The (101) face of Sn2Ni4Sr in I4/mcm, no. 140 (d_slab = 10.9 Å) was studied in r²SCAN, where its density of states within about 0.2 eV of the Fermi level equals 0.719 states/eV per atom. The (010) face of ordered SnS0.5Te0.5 in Pmc21, no. 26 (d_slab = 4.6 Å) was studied in HSE (remark: doubtful: the cells may differ in a second way, such as a distortion that only some of them made, so their differences needn't come from the stated change), where its calculated smallest direct gap equals 1.892 eV. Within GGA-PBEsol, the (11-20) face of LuCsTe2 in R-3m, no. 166 (d_slab = 8.8 Å) is found to have an ionization energy of 4.27 eV. The (110) face of AlIrSc2 in P4/mmm, no. 123 (d_slab = 11.6 Å) was studied in HSE, where its calculated band gap equals 0.00 eV. Within MS0, InTlK4Cl6 in C2/m, no. 12 is found to have a calculated band gap of 3.76 eV. Ti substituting for Ca in Ca2PdIn8 in P4/mmm (12.5% Ti) was studied in OFR2, where its density of states within about 0.4 eV of the Fermi level equals 0.433 states/eV per atom. Within r²SCAN, Al2Sr3As4 in C2/m, no. 12 (remark: doubtful) is found to have a lattice constant c of 10.14 Å. Within r²SCAN, a neutral O self-interstitial (O(i)) in Ti3NbO8 in C2/m, no. 12 (calculated in a cell of 36 atoms) is found to have a density of states within about 0.4 eV of the Fermi level of 0.316 states/eV per atom. The (11-20) face of CuMgAs in P3m1, no. 156 (d_slab = 4.1 Å) was studied in r2SCAN+D3(BJ), where its surface energy equals 1.00 J/m2. A free-standing 2D crystal of ZrHfS2Te2 in P2/m, no. 10 (3L) was studied in rev-vdW-DF2, where its calculated band gap equals 0.00 eV. Ir2Ru2La2As3P in C2, no. 5 was studied in HSE, where its volume equals 18.7 Å³/atom. Within r2SCAN+D3(BJ), the (001) surface of K2RuBr6 in C2/m (11.8 Å film) is found to have a surface energy of 0.17 J/m2. A neutral Sb self-interstitial (Sb(i)) in AlIr2Ta2Sb in Fdd2, no. 43 (calculated in a cell of 24 atoms) was studied in r²SCAN, where its largest shift of a host atom equals 2.433 Å. The (100) face of MnInF3 in Ama2, no. 40 (d_slab = 6.1 Å) was studied in HSEsol (remark: not the ground state), where its electron affinity equals 2.34 eV. Within MACE-MPA-0 (machine-learned potential), Cd2OSe in I-42d, no. 122 is found to have a volume of 22.3 Å³/atom. Within DFT-LDA, a neutral K vacancy (VK) in KGeH3 in Pmn21, no. 31 (vs. pure elements, 40 atoms/cell) (remark: doubtful: it includes the strain energy of another functional's geometry) is found to have a defect formation energy of 3.14 eV. Within r2SCAN+rVV10, Pt substituting for Ni (PtNi) in γ′-AlNi3 in Pm-3m, no. 221 (substitution level 1/24) is found to have a density of states within about 0.4 eV of the Fermi level of 0.601 states/eV per atom, a spin polarisation near the Fermi level of -50.73 %, a net spin moment of the cell of 7.316 μB and a largest spin moment on one atom of 0.423 μB. Within GGA-PBEsol, Mg substituting for Ru in RuAl2 in I4/mmm (1 in 9) is found to have a calculated gap between filled and empty levels of 0.000 eV. PtCaP in P63/mmc, no. 194 was studied in SevenNet-l3i5 (machine-learned potential), where its shear modulus (Hill average) equals 20.29 GPa, its Young's modulus (Hill average) equals 56.86 GPa, its elastic constant C11 equals 163.3 GPa, its elastic constant C12 equals 140.6 GPa, its elastic constant C13 equals 56.71 GPa and its elastic constant C33 equals 103.4 GPa. A (100) slab of Zn5Pd2 (approximately 13 Å thick, with Hg on the outermost Zn sites) was studied in DFT-LDA, where its calculated band gap equals 0.00 eV. Ge substituting for Al (site 2 of 2) in Ga4Al2BP7 in R3m (1 in 6) was studied in WC (remark: doubtful), where its net spin moment of the cell equals 0.480 μB and its largest spin moment on one atom equals 0.049 μB. The (110) surface of Rb2TeSe2 in Cmc21 (19.0 Å film) was studied in r²SCAN, where its electron affinity equals 2.88 eV. Na substituting for Mg (5-fold site) in Mg3BN3 in P4/mmm (1 in 24) was studied in HSE, where its calculated widest gap near the Fermi level equals 1.185 eV, its calculated gap between filled and empty levels equals 0.000 eV and its largest spin moment on one atom equals 0.234 μB. Cu substituting for Hg (CuHg) in HgLiCsSe2 in Cmme, no. 67 (substitution level 1/6) was studied in r²SCAN, where its lattice constant a equals 6.390 Å, its lattice constant b equals 14.79 Å, its lattice constant c equals 6.397 Å, its mean distance from the doped site to its 2 nearest neighbours equals 2.226 Å and its change in volume per atom equals -1.943 %. Within r2SCAN+rVV10, Cu substituting for Mn (CuMn) in a sheet of HMnCl3 (substitution level 1/6) (remark: not the ground state; doubtful: the cell isn't fully relaxed) is found to have an ionization energy of 6.39 eV. The (010) face of InTlF3 in C2/m, no. 12 (d_slab = 8.7 Å) was studied in HSE, where its electron affinity equals 2.87 eV. Within GGA-PBEsol, a (100) slab of Ag8Ge (with a thickness of about 9 Å) is found to have a lattice constant a of 4.053 Å, a lattice constant b of 8.610 Å, a mean distance to the nearest neighbour of 2.777 Å and a height between the outermost atoms of 6.991 Å. A neutral Pd-on-Ta antisite (PdTa) in Pd9Ta2Te in P4/mmm, no. 123 (calculated in a cell of 24 atoms) was studied in r²SCAN (remark: doubtful), where its density of states within about 0.4 eV of the Fermi level equals 0.437 states/eV per atom. NiIr7Fe4 in P-3m1, no. 164 was studied in GGA-PBEsol, where its bulk modulus equals 283 GPa. Within GGA-PBEsol, Au substituting for Ge in HfGeO4 in I41/a (1 in 4) is found to have a substitution energy of 7.10 eV. Within HSE, Zn3La3Mg6AsP8 in P31m, no. 157 (near configuration) is found to have a lattice constant a of 7.189 Å, a lattice constant c of 21.51 Å and a shortest distance between the two As atoms of 4.151 Å. Within r²SCAN, N substituting for O (site 2 of 6) in Sc3ZrO6 in P21/m (1 in 24) is found to have a density of states within about 0.4 eV of the Fermi level of 0.071 states/eV per atom.